First-principles data

Compound; Space group; Method; ΔH_mix relative to Cu₂ZnI₄ (P4̄2m) and Cu₂ZnCl₄ (P4̄2m) [meV atom⁻¹]
ZnCu₂ICl₃; No. 8; GFN1-xTB (tight binding); -19.34